## tetragonal Ir6FeCr (space group P4/mmm, No. 123), 1 + 1 superlattice
HSE06 hybrid DFT results
density of states within about 0.4 eV of the Fermi level: 0.514 states/eV per atom
spin polarisation near the Fermi level: 41.22 %
largest spin moment on one atom: 3.565 μB

## tetragonal LuCa2GeN (space group P4/mmm, No. 123)
WC results
density of states within about 0.4 eV of the Fermi level: 0.092 states/eV per atom

## monoclinic PtNiPd2Si2 (space group P2_1/m, No. 11), 2 + 2 superlattice
AM05 results
density of states within about 0.4 eV of the Fermi level: 0.207 states/eV per atom

## Ti (space group P6/mmm)
DFT (PBEsol) results
density of states within about 0.4 eV of the Fermi level: 1.145 states/eV per atom

## Nb2B3 (space group Cmcm)
DFT-LDA results
density of states within about 0.4 eV of the Fermi level: 0.289 states/eV per atom

## Hf2CTe (space group R3m)
r2SCAN+SOC results
density of states within about 0.4 eV of the Fermi level: 0.170 states/eV per atom

## Zr2CuP2 (space group P63/mmc)
optB88-vdW results
density of states within about 0.4 eV of the Fermi level: 0.448 states/eV per atom

## Nb6GeSb (space group P-4m2), 2 + 2 superlattice
HSE06 hybrid DFT results
density of states within about 0.4 eV of the Fermi level: 0.667 states/eV per atom